DFT results

Mg on Si's site next to S on O's site in α-quartz SiO2 (space group P3221) (charge -2, atom: O with 1 Si at 1.56 Å and 1 Mg at 1.89 Å, 1.9 Å from the defect) was studied in r2SCAN meta-GGA, where its net Bader charge on O in the ground state equals -1.58 e and its change in O Bader charge relative to the perfect crystal equals 0.04 e. Within r²SCAN on r²SCAN+rVV10 geometries, a surface O atom (bonded to H and Hf, and to Mg of the adsorbate; accepting an H bond from O; 0.2 Å above the adsorbate-free surface's top heavy atom) beside intact adsorbed MgCp2 on hydroxylated m-HfO2(-111) with terminal and bridging OH coverages of 2.3 and 2.3 nm⁻² (at a coverage of 0.76/nm²) (remark: partly dissociated, with a bond stretched by over 18%) is found to have an O Bader charge (ground state) of -1.35 e and a Q_Bader of O (final state, incl. core-hole charge) of -0.85 e.